With r2SCAN, we obtain for CuV2O6 (space group P-1) a volume of 13.7 Å³ per atom.